Calculated properties

1. LaNiRhB2C in No. 119: r2SCAN (remark: metallic, and in good metals electrons carry most of the heat) B/G 2.45, longitudinal acoustic velocity 6.22 km/s, shear sound velocity 3.20 km/s, v_m 3.58 km/s, Debye temperature θ_D 462 K, κ_L,min 1.3 W/(m K)
2. Ag4NiTeO6 in No. 2: r2SCAN+U hole mass 10° off [10−1] 2.2 m₀, hole eff. mass (27° from a) 2.8 m₀, m_h* (17° from b*) 4.6 m₀
3. YGa4Al in No. 51: r2SCAN unscreened plasma frequency 5.40 eV, root-mean-square Fermi velocity 8.13 ×10⁵ m/s, ρ_0λ product 15.0 ×10⁻¹⁶ Ω m², plasma frequency along the direction where it is lowest 5.14 eV, largest intraband plasma frequency 5.53 eV, ρ × λ (best axis) 14.1 ×10⁻¹⁶ Ω m²
4. InTaTeO5(TeO3) in No. 29: r2SCAN hole effective mass along [001] 1.3 m₀, hole effective mass along the a axis 1.6 m₀